Calculated properties

Compound	Space group	Theory	Result
orthorhombic CoFeH2O4	#26	r2SCAN+U+rVV10	formation energy per atom -1.3 eV/atom
tetragonal AsLiMn2S	#129	hybrid DFT (HSE06)	calculated lowest direct bandgap 2.18 eV